formula; symmetry; system; theory; remark; result
cubic AlNi; Pm-3m, No. 221; freestanding 1.07-nm-thick (111)-oriented thin film, 13 atomic layers, both faces Al-terminated, with 7.1 H atoms/nm² adsorbed in an ordered layer on the top face, 300 K, current along [1-21]; PBEsol on rescaled r²SCAN geometries; not checked against measurements; "ballistic conductance per width 10.4 G₀/nm; ballistic conductance per cross-sectional area 0.753 ×10¹⁵ S/m²; ratio to the bulk's ballistic conductance per area 0.717; ratio to the bulk's conductivity (at the same constant relaxation time) 0.541; ratio to the clean film's ballistic conductance (along the same crystal direction) 1.10"
amorphous indium-zinc oxide (1:1 In:Zn); -; "In atom (with a share of the trapped electrons; neighbours O at 2.05, 2.18 and 2.22 Å; nearest metal In at 2.95 Å; 3.88 Å from the defect) at interstitial H (charge -1; as a hydroxyl; nearest metals In at 2.6 Å, In at 2.6 Å, Zn at 2.7 Å, In at 2.7 Å and In at 2.9 Å)"; LAK ΔSCF on r²SCAN geometries; "not checked against measurements; a learned potential made the glass; it may ionize in a larger cell; metals trap two of the electrons, and in HSE06 such forms are almost never as stable as charge +1; without the cell's charged background, about 0.2 eV higher per unit of positive charge"; core-level In 3d binding-energy shift (relative to its element's mean in the defect-free film) -0.21 eV
formation of SiH2* and OH* from SiH2OH* on (10-11)-oriented hexagonal MoSi2 with a terminating Si layer; -; -; harmonic transition-state theory on optB88-vdW//rev-vdW-DF2; the same calculation in rev-vdW-DF2 missed its lab check on barriers; log10 of the backward rate constant in s⁻¹ (300 °C, per site at unit coverages) 10.9
PBr2⁻ formation by electron attachment to gas-phase PHBr2 with loss of a neutral hydrogen atom; -; -; ωB97M-V//ωB97X-D3(BJ); not checked against measurements; thermochemical threshold energy at 0 K 1.22 eV
melt-quenched amorphous InGaZnO4 (quench rate 270 K/ps); -; O atom (neighbours Ga at 1.87 Å (which has 4 O), Zn at 1.99 Å (4 O), Zn at 2.07 Å (4 O), Zn at 2.15 Å (6 O)), defect-free, quenched sample 4, 1 eV broadening, energy scale calibrated to ZnO's measured peak; r²SCAN with a full core hole; "not checked against measurements; a learned potential made the glass"; "peak cross-section of the O K-edge absorption (1st of 2 peaks) 1.19 Mb; peak cross-section of the O K-edge absorption (2nd of 2 peaks) 1.24 Mb"
NbSi2; P6222; stoichiometric crystal; r²SCAN + transition-state theory with r²SCAN vibrations; "this method missed its lab check on diffusion in compounds; a lower path may exist"; "Arrhenius activation energy at 300 °C of the net-transport (not tracer) diffusivity of Nb (along c) 6.08 eV; log10 of the net-transport (not tracer) diffusivity of Nb in cm²/s at 100 °C (along c) -82.0; log10 of the net-transport (not tracer) diffusivity of Nb in cm²/s at 300 °C (along c) -53.3; log10 of the net-transport (not tracer) diffusivity of Nb in cm²/s at 400 °C (along c) -45.3; prefactor of the net-transport (not tracer) diffusivity of Nb (along c) 2 cm²/s; activation volume of the net-transport (not tracer) diffusivity of Nb (along c) 1.19 atomic volumes"
amorphous SiO2 with 4.1 OH per nm²; -; "F atom (in F5W; bonded to W; one of 5 alike) of reacted WF6 (split into F5W (on O) and F (on Si)), coverage 0.69 per nm²"; r²SCAN ΔSCF on r²SCAN+rVV10 geometries; "not checked against measurements; one small patch, and a learned potential made the glass; the surface is metastable, as it has a lower form; other products may be lower"; initial-state part of the F 1s shift (relative to F bonded to W in gaseous WF6) -0.41 eV
amorphous phase of In-Ga-Zn-O with 2:1:1 cation stoichiometry; -; "In atom (bonded to 5 O; 3.49 Å from the defect) at an O vacancy holding one H (charge -1; as H on metal; the missing O was bonded to 2 Ga and 1 Zn; nearest metals Ga at 1.7 Å, Ga at 1.9 Å, Zn at 2.4 Å, Ga at 2.6 Å and Ga at 3.7 Å)"; r²SCAN; "such values missed their lab check, which had only other elements; a learned potential made the glass; the structure isn't a minimum in HSE06; metals trap two of the electrons, and in HSE06 such forms are almost never as stable as charge +1"; "quadrupole coupling C_Q of ¹¹⁵In -334 MHz; field-gradient asymmetry η 0.28"
a free-standing (111) film of 5 cation layers cut from monoclinic (P21/c) ZrO2; -; with 6 H2O taken up on each face per 49 Å² cell; r²SCAN+rVV10; not checked against measurements; "mean bond length of O bound to 3 cations (at the surface) 2.12 Å; mean Bader charge of O bound to 3 cations (at the surface) -1.31 e; mean bond length of O bound to 4 cations (at the surface) 2.19 Å; mean Bader charge of O bound to 4 cations (at the surface) -1.36 e; mean bond length of OH bound to 1 cation (at the surface) 2.19 Å; mean Bader charge of OH bound to 1 cation (at the surface) -0.70 e"
vitreous Hf2Si2O5N2; -; reaction Hf-N + HF → Hf-F + H-N of one molecule with one Hf-N bond, lowest found in a search over such bonds; r²SCAN+rVV10; "this method missed its lab check on reaction energies; a learned potential made the glass; the search is unsure in glasses with a metal; the attacked bond doesn't fully break"; reaction energy (from the free gas and the empty glass, negative if favourable) -2.20 eV
thermal ALD of NiSi on Ni/Si-terminated NiSi(111) from Ni(iPr-amd)2, then SiH3N(CH3)2; -; doses: 10 Pa for 2 s then 100 Pa for 10 s, with 5 s purges, iPr-amd: N,N'-diisopropylacetamidinate; a mean-field microkinetic model on r²SCAN+rVV10//rev-vdW-DF2 (worse than guessing on published processes); "this model missed its lab check; growth from the precursor alone may be false; the precursor already loosens a ligand as it lands; the model has no sink for the precursor's carbon, so any that stays limits growth; no growth of NiSi, with solid SiC favoured; that may be false, as this functional puts deposition too far uphill"; "net Ni growth per cycle (400 °C) 0.00 atoms/nm²; net Si growth per cycle (400 °C) 0.00 atoms/nm²"
gaseous GaMe(dmae); -; name: (2-dimethylaminoethoxo)(methyl)gallium; ωB97M-V//ωB97X-D3(BJ); -; "change in the cation's energy on relaxing from the neutral's geometry -1.29 eV; change in the anion's energy on relaxing from the neutral's geometry -0.59 eV"
tetragonal HfSiO4; I41/amd, No. 141; B(i), with the pure elements as reservoirs; r²SCAN with HSE06 band edges; "a lower state may be missing; an unsure finite-size correction; not checked against measurements"; "formation energy with Fermi level in mid gap 2.81 eV; most stable charge with Fermi level in mid gap 3 e"
hydroxylated hexagonal La2O3(0001) with a surface OH concentration of 10.0 × 10¹⁴ cm⁻²; -; "reaction O-Hf(C5H5)(NMe2)2* + H2O → O-Hf(C5H5)(NMe2)(OH)* + HNMe2 (co-reactant's ligand exchange; following O-H* + HfCp(NMe2)3 → O-Hf(C5H5)(NMe2)2* + HNMe2; the grafted Hf is bonded to one O and one OH of the surface), 1.20 nm² cell"; rev-vdW-DF2//r²SCAN+rVV10; not checked against measurements; "adsorption energy before reaction (negative if bound) -0.72 eV; reaction energy (from the separated reactants to the adsorbed products, before desorption) -0.51 eV"
monoclinic HfO2; P21/c; In on Hf's site next to a vacancy of O, charge +2, spin 1/2, on the O site with 3 Hf at a mean 2.08 Å, about C1 symmetry; r²SCAN on HSE06 geometries; -; "net spin on all the Hf atoms -0.03 electrons; net spin on all the In atoms -0.01 electrons; net spin on all the O atoms 1.04 electrons"
H-covered Si(001)-2×1, strained by −3.0% in its plane; -; "reaction SiH4(g) + H* → SiH3* + H2(g) (exchange with a surface group; the molecule's Si atom gives one of its own H atoms to the leaving group, and takes the surface's) at a surface Si atom, 2.22 nm² cell"; ωB97M-V//r²SCAN+rVV10 with a CCSD(T) cluster correction; not checked against measurements; "activation barrier (from the adsorbed state) 2.55 eV; transition-state energy (relative to the separated reactants) 2.37 eV; reverse barrier (from the adsorbed products) 2.56 eV; overall barrier (largest rise from any state to a later one, desorption included) 2.55 eV"
clean Si(001)-(2×1) under +1.5% biaxial strain; -; neutral Ge atom on Si's site, 2.44 nm² cell; r²SCAN+rVV10; -; "mean length of the Ge atom's bonds to the host (in the top atomic layer) 2.47 Å; mean length of the Ge atom's bonds to the host (in the second atomic layer) 2.43 Å; mean length of the Ge atom's bonds to the host (in the third atomic layer (between the dimer rows)) 2.44 Å; mean length of the Ge atom's bonds to the host (in the third atomic layer (under a dimer row)) 2.42 Å; mean length of the Ge atom's bonds to the host (in the fourth atomic layer (between the dimer rows)) 2.43 Å; mean length of the Ge atom's bonds to the host (in the fourth atomic layer (under a dimer row)) 2.39 Å"
one N atom replacing one O atom in a-Ga2O3; -; at an O site originally bonded to Ga at 1.86 Å, Ga at 1.94 Å, Ga at 2.05 Å, Ga at 2.08 Å; r²SCAN; "a learned potential made the glass; not checked against measurements, and a related check on crystals missed; a single hole may be bound too weakly; one site in one model"; effective correlation energy U -0.20 eV
amorphous Si3N4 with 4.3×10¹⁴ cm⁻² NH2 and 4.3×10¹⁴ cm⁻² NH; -; "reaction C3H4F3S* → C3H3F3 + S* + H* at a full inhibitor layer of CF3C2H4SH (bound by CF3C2H4SH + NH2* → C3H4SF3* + NH3; 3.4 per nm²), 1.16 nm² cell"; transition-state theory on r²SCAN+rVV10; "this method missed its lab check on layers' densities and losses; its edge-sharing tetrahedra may be unusually reactive; one patch of a glass that a learned potential made; the loss may only thin the layer; the slab has a lower form"; "log10 of the net rate per site in s⁻¹, ignoring competing reactions (150 °C) -9.1; log10 of the net rate per site in s⁻¹, ignoring competing reactions (250 °C) -4.9; log10 of the net rate per site in s⁻¹, ignoring competing reactions (350 °C) -2.0; log10 of the net rate per site in s⁻¹, ignoring competing reactions (450 °C) 0.1"
C substituting for one Ru atom at a depth of 0.3 Å in Ru(10-11); -; C relaxes off the site; rev-vdW-DF2; -; "height of C above the clean surface's top atoms 0.26 Å; displacement of C from the lattice site 1.92 Å; distance from C to the nearest Ru 1.95 Å; Bader charge of C -0.65 e; largest displacement of a host atom 0.13 Å"
wurtzite AlN; -; Ti(Al), charge +1, no free-carrier scattering, 1e20 defects/cm³; r²SCAN + T-matrix and Boltzmann transport; "this method missed its lab check on dopants that give free carriers; the defect's scattering is probably a little low"; "mean phonon-defect scattering rate (2 THz) 0.23 ns⁻¹; mean phonon-defect scattering rate (3 THz) 1.3 ns⁻¹; mean phonon-defect scattering rate (4 THz) 5.2 ns⁻¹; mean phonon-defect scattering rate (6 THz) 71 ns⁻¹; mean phonon-defect scattering rate (8 THz) 54 ns⁻¹; mean phonon-defect scattering rate (12 THz) 36 ns⁻¹"
cubic Mo; Im-3m, No. 229; freestanding 0.45-nm-thick (110)-oriented thin film, 2 atomic layers, 300 K, current along [1-1-1]; RPBE on rescaled r²SCAN geometries; not checked against measurements; "ballistic conductance per width (Fermi level shifted by -0.2 eV) 9.97 G₀/nm; ballistic conductance per width (Fermi level shifted by -0.1 eV) 10.1 G₀/nm; ballistic conductance per width (Fermi level shifted by +0.1 eV) 10.3 G₀/nm; ballistic conductance per width (Fermi level shifted by +0.2 eV) 10.5 G₀/nm"
gas-phase reaction of Co(CO)3 with N2H4 giving the oxidative-addition product Co(NH2)2(CO)3; -; -; CCSD(T)//ωB97X-D3(BJ); "the same calculation in ωB97M-V missed its lab check on activation energies; a large T1 diagnostic; its basis overbinds saddles with such heavy atoms, so the barrier is probably too low"; activation enthalpy at 298 K (from separated reactants, doublet path) 45.0 kJ/mol
tetragonal (P42/nmc) Hf0.5Zr0.5O2 with Ce on 6.25% of the cation sites; -; clamped to the polar phase's (111) plane at +3% biaxial strain, in its own lowest orientation, one quasi-random Hf15Zr15Ce2O64 cell; r²SCAN+rVV10; "this method missed its lab check; the tetragonal cell is distorted, and is tetragonal only on average"; "mean static permittivity (at fixed strain) 26.7; static permittivity normal to the film (at fixed strain, with its fourfold axis at about 55° to the film's normal) 24.4; lowest principal static permittivity (at fixed strain) 20.1; middle principal static permittivity (at fixed strain) 28.6; highest principal static permittivity (at fixed strain) 31.3"